First-principles data

We ran HSE06 hybrid DFT on N on O's site in monoclinic HfO2 (P21/c) (on the O site with 3 Hf neighbours at a mean 2.08 Å, net spin 1 μB at charge +4 and 0 μB at charge +3, in a metastable form at charge +3) (remark: it has rearranged away from the named sites; one charge is never the lowest (negative U); such energies were too low in their lab check) and found that its vertical PL energy, conduction band electron captured by the defect at q = +4 is 2.28 eV.